CGe₅Sn₂ in Cmm2 by PET-OMat-S (machine-learned potential) => min. optical phonon freq. at Γ (imag. as negative) 36.07 cm-1